InAs:Se (F-43m, N_Se = 2.8×10²⁰ cm⁻³, 1.56% of As sites) (neutral dopants in a periodic supercell, lattice constants fixed at the undoped r2SCAN+rVV10 values, without SOC) was studied in TASK on r²SCAN geometries (remark: not checked against measurements), where its E_F − E_C (rigid-band approximation, undoped host at the same electron concentration) equals 1.131 eV and its DOS at the Fermi level in the rigid-band approximation (undoped host, same electron density) equals 1.2e+21 per eV per cm³.
Within r²SCAN + T-matrix and Boltzmann transport, interstitial F in beta-Ga2O3 in C2/m (charge -1, no free-carrier scattering, averaged over directions) (remark: this method missed its lab check on dopants that give free carriers; the defect's scattering is probably a little low) is found to have a 300 K lattice thermal conductivity at a defect density of 1E17 cm-3 of 18.7 W/(m K), a lattice component of the thermal conductivity at room temperature with 1 × 10¹⁸ defects per cm³ of 18.7 W/(m K), a κ_lat(300 K) at a defect concentration of 1×10¹⁹ cm⁻³ of 18.4 W/(m K), a lattice thermal conductivity at room temperature for a defect concentration of 1 × 10²⁰ cm⁻³ of 16.2 W/(m K) and a phonon thermal conductivity at room temperature and a defect density of 1 × 10²¹ cm⁻³ of 9.90 W/(m K).
Within a collision-limit estimate on ωB97M(2)//PBE0-D3(BJ), the gas-phase reaction SbH3 → SbH2 + H (remark: not checked against measurements) is found to have a log10 of an upper bound on the high-pressure rate constant in s⁻¹ at 200 °C of -14.0, a log10 of an upper bound on the high-pressure rate constant in s⁻¹ at 300 °C of -8.6 and a log10 of an upper bound on the high-pressure rate constant in s⁻¹ at 400 °C of -4.9.
Within r²SCAN on HSE06 geometries, a Ni-for-Hf substitution in baddeleyite-type hafnia (charge 0, spin 1, about C1 symmetry, nucleus: Hf with 7 O at 2.04 to 2.25 Å, 3.82 Å from the atom with the most spin) (remark: the ground state is unsure) is found to have an atomic spin population (Voronoi partitioning) of -0.012 electrons.
Within ωB97M-V/SMD//B3LYP-D4 with no outer waters, [RuF4(OH)(H2O)]⁻ in aqueous solution (octahedral coordination, spin triplet) is found to have a lowest Ru–F bond order (Wiberg) of 0.45, a maximum Ru–F bond order (Wiberg) of 0.55, a WBI(Ru–OH) of 0.77 and a Ru–O(H2O) WBI of 0.25.
F segregated at the Σ3 (111)[1-10] symmetric tilt grain boundary in fcc Ir (solute coverage of one atom per 0.77 nm²) was studied in RPBE (remark: the same calculation in r2SCAN missed its lab check), where its ΔE_seg for the most stable segregation site, bulk Ir substitutional reference (negative = attractive) equals -0.27 eV.
The reaction Hf-O + HCl → Hf-Cl + H-O of one molecule with one Hf-O bond in a-HfSiO4 (for a single typical 2.24 Å bond, target Hf 6-fold coordinated by O, leaving O attached to 1 Si and 2 Hf at 104° and 127° to the bond) was studied in r²SCAN on r²SCAN+rVV10 geometries (remark: the same calculation in r2SCAN+rVV10 missed its lab check on reaction energies; a learned potential made the glass; other bonds change too; the search is unsure in glasses with a metal; the molecule splits at another bond first; the attacked bond doesn't fully break), where its E(product) − E(empty glass) − E(free molecule) equals 0.77 eV.
the gas-phase dissociative electron attachment e⁻ + Sn(CH2tBu)Cl3 → SnCl3⁻ + CH2tBu was studied in r²SCAN-D4//ωB97X-D3(BJ) (remark: not checked against measurements), where its thermodynamic energy threshold E_thr at 0 K equals -1.41 eV.
Within HSE06 ΔSCF, an Al atom (bonded to 3 O at 1.84 to 1.86 Å and 1 Zr at 3.18 Å; 1.6 Å from the defect's centre; 0.2 Å into the amorphous ZrO2 from the interface) at an O vacancy (charge 0; 1.7 Å into the amorphous ZrO2 from the interface) in a stack of non-crystalline ZrO2 layer over a non-crystalline Al2O3 underlayer (remark: atoms' shifts narrowly missed their lab check; one small model of the interface; the frozen core made Al's shifts 12% off in test molecules; includes this model's interface dipole) is found to have an Al 2p CLS vs. mean BE inside defect-free a-Al2O3 of -0.66 eV.
Within ωB97X-D3(BJ), the prereaction complex for the insertion MoO2F2(g) + SiF2(g) → MoO2(SiF3)F(g) (S = 0) is found to have a S − S(separated reactants) at 298 K and 1 bar of -160.0 J/(mol K), a Mo···F separation in the additional bonding contact between the reactants of 2.37 angstrom, a Mayer bond order of the additional Mo–F bond between the two reactants of 0.21, an O···Si separation in the additional bonding contact between the reactants of 2.10 angstrom, a Mayer bond order of the additional O–Si bond between the two reactants of 0.40 and an overall charge on the first reactant's atoms by Hirshfeld (stockholder) partitioning of 0.10 e.
Within DFT (PBEsol), the bcc Mo(001) / Si-terminated fluorite CoSi2(001) junction (listed from the bottom up, matched at 13:9 surface cells, strained by up to 0.4%, each crystal's close-packed rows turned from the last one's by 34°) (remark: the same calculation in r2SCAN missed its lab check; an idealized interface) is found to have a W_ad (CoSi2 on Mo) of 4.64 J m-2.
Within PBEsol ΔSCF on r²SCAN geometries, a Cl-for-Se substitution next to a Se vacancy in 2H-tungsten diselenide (2H polytype, at the measured lattice, charge +1, atom: W with 1 Cl at 2.43 Å and 4 Se at 2.52 to 2.53 Å, 2.4 Å from the defect) (remark: such values missed their lab check, which had only other elements) is found to have a W 4f core-level shift relative to the perfect crystal of 0.62 eV.